First-principles data

formula & symmetry & functional & average net Bader charge per Ga atom [e] & average net Bader charge per F atom [e] \\
\hline
gallium trifluoride & Im-3, no. 204 & r2SCAN & 2.26 & -0.75 \\